Calculated properties

[DFT-r2SCAN] MgCu2SiS4 (103) surface (I-42m, no. 121), Cu termination above S and, on the other side, S termination above Si: average surface energy of the two slab faces = 0.63 J/m², occupied surface-state energy relative to the VBM = 0.12 eV, onset of empty surface states below the bulk CB edge = 0.65 eV, mean tensile surface stress τ (in-plane average) = 0.2 N/m
[DFT-HSE06] ordered Ga0.5Al0.5F3 (R-3, no. 148), interstitial Ga: ε(3+/+) − Ev = 5.03 eV, Ec − ε(3+/+) = 3.90 eV
[r2SCAN+rVV10] BiAsSe (001) surface (Pnma, no. 62), Se termination above Bi and As: mean tensile surface stress (τ11 + τ22)/2 = 0.9 N/m
[DFT-HSE06] CuYTeS (P21/c, no. 14), Zr-for-Y substitution: ε(+/0) − Ev = 0.88 eV, donor ionization energy (+/0) = 0.25 eV